Task: estimate the PET-OMAD-S (machine-learned potential) result for Au substituting for Rh in Rh (Fm-3m) (1 in 27).
Answer: ΔE<sub>sub</sub> 0.59 eV

Q: What does PBEsol give for a Ca dopant on a La site in La<sub>2</sub>Zn<sub>17</sub> (R-3m) (1/4 substitution)?
A: The ΔE<sub>sub</sub> is 0.87 eV.

Task: estimate the SevenNet-l3i5 (machine-learned potential) result for a F dopant on an O site (site 1 of 2) in YScO<sub>3</sub> (R32) (1/18 substitution).
Answer: ΔE<sub>sub</sub> 0.56 eV

Task: estimate the BLYP+D3 result for an As dopant on a Se site in orthorhombic Ag<sub>2</sub>Se (1/8 substitution) (remark: doubtful: it includes the strain energy of another functional's geometry).
Answer: ΔE<sub>sub</sub> 1.28 eV

Q: What does PBE+D3(BJ) give for Bi at a substitutional site in trigonal Te (1/27 substitution) (remark: doubtful)?
A: The ΔE<sub>sub</sub> is -0.18 eV.

Q: What does r2SCAN give for an As dopant on a S site (site 4 of 5) in ordered BaSe<sub>0.75</sub>S<sub>1.25</sub> (P1) (1/15 substitution)?
A: The ΔE<sub>sub</sub> is 1.61 eV.

Task: estimate the r2SCAN+D3(BJ)-ATM result for an O dopant on a N site (next to 6 Zr) in Hf<sub>3</sub>Zr<sub>4</sub>N<sub>7</sub> (P-1) (1/14 substitution) (remark: doubtful: it includes the strain energy of another functional's geometry).
Answer: ΔE<sub>sub</sub> -1.33 eV

Task: estimate the PBE result for an As dopant on a C site in zinc-blende GeC (1/16 substitution).
Answer: ΔE<sub>sub</sub> 2.31 eV

Q: What does PET-MAD-S 1.6 (machine-learned potential) give for an As dopant on a Sn site in ordered Sn<sub>0.5</sub>Si<sub>0.5</sub> (F-43m) (1/16 substitution)?
A: The ΔE<sub>sub</sub> is 0.21 eV.

Task: estimate the r2SCAN result for a Se dopant on an As site (site 2 of 3) in ordered GaP<sub>0.4</sub>As<sub>0.6</sub> (Cm) (1/9 substitution) (remark: doubtful: it includes the strain energy of another functional's geometry).
Answer: ΔE<sub>sub</sub> 0.64 eV

Task: estimate the PET-OMAD-S+D3(BJ) (machine-learned potential) result for Te substituting for S in HfZrS2Se2 (P-3m1) (1 in 8).
Answer: ΔE<sub>sub</sub> 1.44 eV

Q: What does r2SCAN give for Sn substituting for Ta (site 2 of 2) in Ta3NbC4 (Cmmm) (1 in 12)?
A: The ΔE<sub>sub</sub> is 5.75 eV.

Q: What does vdW-DF give for an In dopant on a Mo site (site 1 of 4) in ordered MoS<sub>1.25</sub>Se<sub>0.75</sub> (P3m1) (1/12 substitution) (remark: doubtful: it includes the strain energy of another functional's geometry)?
A: The ΔE<sub>sub</sub> is 4.24 eV.

Task: estimate the PW91 result for a Cd dopant on an In site (site 4 of 4) in ordered InP<sub>0.75</sub>As<sub>0.25</sub> (R3m) (1/16 substitution) (remark: doubtful: it includes the strain energy of another functional's geometry).
Answer: ΔE<sub>sub</sub> 0.87 eV

Q: What does PBEsol give for a P dopant on an O site in rock-salt MgO (1/16 substitution)?
A: The ΔE<sub>sub</sub> is 9.48 eV.

Q: What does LAK give for a Nb dopant on a Ta site in TaMoSe<sub>4</sub> (P-6m2) (1/4 substitution) (remark: doubtful: it includes the strain energy of another functional's geometry)?
A: The ΔE<sub>sub</sub> is -0.22 eV.